According to rev-vdW-DF2, the band of the antisymmetric Ru-C stretch of CH bonded to two C and Ru (mixed with the skeletal bend at CH bonded to two C and Ru; 2 modes per cell) at the reacting site after the step RuCp2 → Ru(C5H5)* + C5H5* on bare (111)-oriented Ir (in-plane cell area of 1.0 nm²) (remark: not checked against measurements; the product may have lower forms) has an IR band intensity per simulation cell (electric field along the surface normal) of 0.0 km/mol.

At the HSE06 on r²SCAN geometries level, an O atom (bonded to 3 In at 2.06 to 2.18 Å) in amorphous In-Ga-Zn oxide (In:Ga:Zn = 3:1:1) (defect-free, quenched sample 5) (remark: such values missed their lab check; a learned potential made the glass) shows a ¹⁷O quadrupole coupling C_Q (eQV_zz/h) of 3.24 MHz.

At the TASK level, O_i near the SiO2/Al0.25Ga0.75N interface, both polar faces of Al0.25Ga0.75N (0.5 Å into the amorphous SiO2 from interface 2, the N face, (000-1), of Al0.25Ga0.75N against SiO2, bonded to 1 Ga + 1 Si at charge +2, bonded to 1 Ga + 1 Si at charge -2) (remark: one site in one model; shallow levels aren't counted; includes a wider rearrangement of the stack; the defect moves or rebonds away from this site; its depth differs with its charge) shows an equilibrium trap charge state with the Fermi level at E_v of Al0.25Ga0.75N of 2 e and an equilibrium charge state with E_F at the conduction band edge of Al0.25Ga0.75N of -2 e.

At the harmonic transition-state theory on r²SCAN+rVV10//rev-vdW-DF2 level, Al(C2H5)3* → Al(C2H5)2* + C2H5* on Al-terminated RuAl(100) with 7.4 CO nm⁻² preadsorbed (in-plane cell area 1.07 nm²) (remark: the same calculation in rev-vdW-DF2 missed its lab check on clean surfaces' barriers; the barrier may be too high, as the path starts above the reactants' lowest state; the surface itself rearranges; the layer rearranges into a higher form than its reference, and a lower one may exist; any barrier to entering the layer is left out; an earlier saddle may be higher; may be too fast, as any rise to the separated fragments isn't counted) shows a log₁₀ of the reaction probability per gas-surface collision at 300 °C, without blocking by the layer of -0.5.

According to HSE06, the Mn_As defect in monoclinic As2Te3 (4i Wyckoff site, 6 Te neighbours, mean distance 2.88 Å) (remark: spin-orbit coupling matters here, and is left out; may be too deep; less sure for a partly filled d or f shell; this method missed its lab check) has a (0/-) charge transition level above the VBM of 0.13 eV and a (0/-) charge transition level below the CBM of 0.60 eV.

At the r2SCAN level, an O atom (bonded to 4 Zn; 3.13 Å from the defect) at an O vacancy holding one H (charge +1; as H on metal; the missing O was bonded to 1 In and 3 Zn; nearest metals Zn at 1.7 Å, In at 1.9 Å, Zn at 2.2 Å, Zn at 2.7 Å and In at 3.3 Å) in amorphous In-Zn oxide (In:Zn = 1:2) (remark: not checked against measurements; a learned potential made the glass; without the cell's charged background, about 0.2 eV higher per unit of positive charge; with the core hole its sign may differ) shows an initial-state O 1s core-level binding energy shift relative to the O average in the defect-free film of 0.65 eV and an initial-state O 1s core-level binding energy shift relative to the same atom in the defect-free structure of 0.17 eV.

At the ωB97M-V//ωB97X-D3(BJ) level, the gas-phase Al(C2H5)3 + SiCl(CH3)3 ligand-exchange product complex before dissociation into Al(C2H5)2Cl and Si(CH2CH3)(CH3)3 (S = 0) (remark: not checked against measurements) shows a ΔH_298 with respect to the isolated reactants of -97.0 kJ/mol.

At the HSE06 level, F on O's site in amorphous InGaZnO4 (cooled at 270 K/ps) (Fermi level at the conduction band minimum, against ½F2 and ½O2) (remark: a learned potential made the glass; not checked against measurements; some of its traps are shallow in r2SCAN, and may ionise in a larger cell) shows a σ of the defect formation energy E^f over all sampled sites for q = -1 of 0.49 eV.

At the DD-PBE0 on HSE06 geometries level, a nearest-neighbor N_O–In_Hf pair in monoclinic HfO2 (#14) (charge +1, spin 1/2, on the O site with 3 Hf at a mean 2.08 Å, about C1 symmetry, nucleus: Hf with 7 O at 2.03 to 2.24 Å, 3.08 Å from the atom with the most spin) (remark: the isotropic part lacks core polarization) shows a ¹⁷⁷Hf Fermi contact hyperfine interaction of 25.7 MHz and a dipolar ¹⁷⁷Hf hyperfine coupling constant T (A∥ = a_iso + 2T) of 2.66 MHz.

At the HSE06 level, interstitial N near the interface of Si4O5N2 on Si(001) (1.5 Å into the Si from interface 2, bonded to 3 Si at charge +1, bonded to 2 Si at charge -1) (remark: one site in one model; includes a wider rearrangement of the stack; its rebonding leaves an atom further out short of a bond; the defect moves or rebonds away from this site; this method missed its lab check) shows an effective electron correlation energy, U_eff, of the defect in charge state 0 of 0.25 eV.

According to RPBE on rescaled rev-vdW-DF2 geometries, the Sc-terminated ScSi(010) surface covered by a layer of O atoms (axes c < a < b, 5.2 O atoms/nm²) (remark: the same calculation in rev-vdW-DF2 missed its lab check on pure metals) has an integral adsorption energy per O atom relative to gaseous H2O − H2, negative if exothermic of -1.31 eV.

According to DD-PBE0 on HSE06 geometries, Ca on Al's site next to Ca on Al's site in wurtzite AlN (P63mc) (charge +1, spin 3/2, about C1 symmetry, nucleus: Ca with 5 N at 2.16 to 2.73 Å, part of the defect, 2.28 Å from the atom with the most spin) (remark: the ground state is unsure; the isotropic part lacks core polarization) has an a_iso for calcium-43 of -7.28 MHz and an anisotropic ⁴³Ca hyperfine constant b (A∥ = a + 2b) of -2.63 MHz.

According to PBEsol ΔSCF on r²SCAN+rVV10 geometries, a Hf atom (bonded to 4 I, and to Ge of the surface) of intact adsorbed HfI4 on clean Ge(100)-p(2×2) with buckled dimers (0.78 nm⁻² coverage) (remark: its lab check passed, but had no case like this; its calibration, in a metal, may not carry over; less sure, as electrons probably drifted into a level that the hole pulls down; less sure for a transition metal in a compound) has a Hf 4f7/2 BE (vs. E_vac of the adsorbate-free surface, one-point calibration to experiment) of 21.11 eV.

At the r²SCAN-D4//ωB97X-D3(BJ) level, the gas-phase abstraction Ru(cymene)(chd) + OH → Ru(cyclo[C(CH(CH2)(CH3))CHCHC(CH3)CHCH])(chd) + H2O (chd: 1,3-cyclohexadiene, cymene: p-cymene) (remark: the same calculation in ωB97M-V missed its lab check on transition metals' reaction enthalpies) shows an enthalpy change of the reaction at 298 K of -76.5 kJ/mol.

According to r²SCAN+rVV10, a single W adatom on Ta(110) with Ru in a quarter of its top layer (remark: the added element's arrangement is assumed) has an energy change for site exchange with a surface atom of -0.894 eV.

According to r2SCAN, an In atom (neighbours O at 2.07, 2.11, 2.14, 2.15 and 2.35 Å; nearest metal Zn at 3.04 Å; 4.22 Å from the defect) at an O vacancy holding one H (charge 0; as H on metal; the missing O was bonded to 1 In, 1 Ga and 1 Zn; nearest metals In at 2.0 Å, Zn at 2.2 Å, Ga at 2.4 Å, Zn at 3.1 Å and Zn at 3.2 Å) in amorphous In-Ga-Zn-O (In:Ga:Zn = 1:1:2) (remark: a learned potential made the glass; it may ionize in a larger cell; this form is never the stable one in HSE06) has a spin-up minus spin-down s-electron count in the atomic PAW sphere of 0.004 electrons, a p-projected spin density integrated over the atomic PAW sphere of 0.002 electrons and a l = 2 spin population in the atom's PAW augmentation sphere of 0.002 electrons.

According to DD-r²SCAN, the Ti_Hf defect in HfZrO4 (hafnium zirconium oxide) (#7) (net spin moment: 1 μB for charge +1, 0 μB for charge 0) (remark: the same atoms are lower as another defect; from an extrapolated curve; such values missed their lab check) has a lattice relaxation energy in charge state +1, starting from the relaxed structure of charge state 0 of 1.21 eV and a S (q = +1, from the q = 0 geometry) of 35.

According to HSE06 on r²SCAN geometries, a Zn atom (bonded to 4 O; 3.34 Å from the defect) at interstitial H (charge +1; as a hydroxyl; nearest metals Zn at 2.5 Å, Zn at 2.6 Å, Zn at 2.6 Å, Zn at 2.7 Å and Zn at 2.7 Å) in a-GaZnO (Ga:Zn = 1:5) (remark: such values missed their lab check; a learned potential made the glass; includes a lasting rearrangement of the glass; the sign means little, as η is near 1) has a ⁶⁷Zn quadrupolar coupling constant C_Q of -18.3 MHz.

According to HSE06, a nearest-neighbor O_N–Mn_Ga pair in wurtzite GaN (#186) (charge 0, spin 5/2, about Cs symmetry, nucleus: Ga with 4 N at 1.90 to 1.96 Å, 3.2 Å from the atom with the most spin) (remark: the isotropic part lacks core polarization) has a ⁶⁹Ga principal hyperfine coupling constant (smallest in magnitude) of 7.28 MHz, a gallium-69 hyperfine parameter along the principal axis of second-strongest coupling of 7.99 MHz and a ⁶⁹Ga A-tensor eigenvalue of largest magnitude of 9.68 MHz.

According to HSE06, N on Si's site with added H near the interface of pseudomorphic Si0.75Ge0.25 on Si(001) (7.9 Å from interface 1 on the Si0.75Ge0.25 side) (remark: one site in one model; the passivant doesn't stay bonded at the defect; not checked against measurements) has a passivation energy ΔE_pass w.r.t. molecular H2 at E_F − E_VBM = E_g/2 in Si0.75Ge0.25 (< 0 if exothermic) of -0.42 eV.

According to RPBE on r²SCAN geometries, Os diffusion via vacancies in cubic NiAl intermetallic (#221) (from substitutional Os on the Al sublattice plus an Al vacancy, the most stable pair having Os on an Ni site) (remark: the same calculation in r2SCAN missed its lab check; a lower, disordered structure isn't counted; an upper bound) has a diffusion activation energy at constant vacancy concentration of 1.55 eV.

At the TASK level, oxygen vacancy near the interface of silicon (001) with SiO2 (0.3 angstroms inside the silicon from interface 1) (remark: one site in one model; one charge is only metastable; includes a wider rearrangement of the stack; its rebonding leaves an atom further out short of a bond; the same calculation in HSE06 missed its lab check) shows a +2/+1 trap level above the silicon valence band edge of -0.64 eV and a +2/0 trap level above the silicon valence band edge of -1.77 eV.

At the r²SCAN+rVV10 level, a ferroelectric Pca2_1 Hf0.5Zr0.5O2(001) film sandwiched between Mo(110) electrodes under short-circuit conditions (8 cation planes thick, ordered alloy, bcc Mo strained to fit the film, abrupt single-domain model, polarization counted from cubic fluorite, with Zr in place of all the outermost cations at its top interface, polarized away from the top interface, planes counted from the interface that the polarization points away from) (remark: not checked against measurements) shows a DOS(E_F) of cation plane 7 of 0.0071 per eV per cation and a DOS(E_F) of cation plane 8 of 0.14 per eV per cation.

According to binary-encounter-Bethe (BEB) theory on G0W0 levels//ωB97X-D3(BJ), gaseous ZnCl2(NMe3) (name: dichloro(trimethylamine)zinc) (remark: not checked against measurements) has an electron impact energy at maximum σ_ion of 78 eV.

According to r2SCAN, cleavage along the (211) plane of cubic LiF (lithium fluoride) (#225) (both surfaces Li–F terminated, initial interplanar distance 0.81 Å at the cleavage plane) has a normal traction T_n at rigid opening δ = 0.15 Å of 10.2 GPa, a normal traction T_n at rigid opening δ = 0.3 Å of 16.3 GPa, a normal traction T_n at rigid opening δ = 0.45 Å of 19.9 GPa, a normal traction T_n at rigid opening δ = 0.6 Å of 21.6 GPa, a normal traction T_n at rigid opening δ = 0.68 Å of 21.5 GPa and a normal traction T_n at rigid opening δ = 0.8 Å of 21.4 GPa.

According to rev-vdW-DF2, the reaction Ru(CH2CHCHCH2)(CO)3(g) + 3/8 (CH3)3CNH2(g) → Ru(s) + 11/8 CH2CHCHCH2(g) + 3/8 CH3CCH(g) + 3/2 CO2(g) + 3/8 HCN(g) (remark: this method missed its lab check, putting depositions too far uphill) has a reaction energy (electronic) of 1.32 eV, a ΔG at 200 °C with each gas at 1 bar of -0.34 eV, a ΔG at 300 °C with each gas at 1 bar of -0.66 eV and a ΔG at 400 °C with each gas at 1 bar of -0.97 eV.

At the HSE06 (partly with r²SCAN force constants) + T-matrix and Boltzmann transport level, the Ga_Sn defect in rutile SnO2 (+1 charge state, 1 × 10²⁰ defects per cm³, excluding scattering by free carriers, isotropic average) (remark: the same calculation in r2SCAN missed its lab check on dopants that give free carriers) shows a κ_lat at 300 K with the defects modeled as pure mass disorder of 44.6 W/mK.

At the RPBE on rescaled r²SCAN geometries level, the F_i defect in hexagonal VN (vanadium nitride) (#187) (in equilibrium with HF and H2 at 1 bar each, compound phases excluded) (remark: not checked against measurements) shows a base-10 logarithm of the solid solubility of fluorine at 100 °C in atoms per matrix atom of -75.6, a base-10 logarithm of the solid solubility of fluorine at 400 °C in atoms per matrix atom of -44.4 and a base-10 logarithm of the solid solubility of fluorine at 800 °C in atoms per matrix atom of -29.9.

According to r2SCAN, a Zn atom (bonded to 4 O; 2.84 Å from the defect) at interstitial H (charge -1; as a hydroxyl; nearest metals Zn at 2.4 Å, Zn at 2.5 Å, Zn at 2.7 Å, Zn at 2.8 Å and Zn at 2.8 Å) in a-InZnO (In:Zn = 1:5) (remark: such values missed their lab check; a learned potential made the glass; it may ionize in a larger cell; metals trap two of the electrons, and in HSE06 such forms are almost never as stable as charge +1) has a ⁶⁷Zn quadrupolar coupling constant C_Q of 15.3 MHz and an EFG asymmetry parameter η of 0.87.

At the RPBE//rev-vdW-DF2 level, N(CH3)2 adsorbed on tetragonal MoSi2(110) with mixed Mo/Si termination (remark: the same calculation in rev-vdW-DF2 missed its lab check) shows a ΔE_form with CH4, NH3 and H2 gases as the energy reference of 2.19 eV.

According to ωB97M-V//ωB97X-D3(BJ), MoOCl3 + N2H4 → MoO(NH2NH)Cl2 + HCl (gas-phase protonolysis) (remark: this method missed its lab check on transition metals' reaction enthalpies) has an enthalpy change of the reaction at 298 K of -33.9 kJ/mol, a free enthalpy of reaction Δ_rG at 100 °C and 1 bar of -21.0 kJ/mol, a free enthalpy of reaction Δ_rG at 200 °C and 1 bar of -18.3 kJ/mol, a free enthalpy of reaction Δ_rG at 300 °C and 1 bar of -15.7 kJ/mol and a free enthalpy of reaction Δ_rG at 400 °C and 1 bar of -13.4 kJ/mol.

According to LAK on r²SCAN geometries, a Ga atom (bonded to 5 O; to 4 O without the defect; 3.70 Å from the defect) at interstitial H (charge -1; as H on metal; nearest metals Ga at 1.6 Å, Zn at 1.8 Å, Ga at 3.0 Å, Ga at 3.1 Å and Ga at 3.2 Å) in a-GaZnO (Ga:Zn = 2:1) (remark: such values missed their lab check; a learned potential made the glass; usually not the lowest form at this charge; includes a lasting rearrangement of the glass) has a ⁷¹Ga NMR quadrupolar coupling parameter C_Q of 15.0 MHz.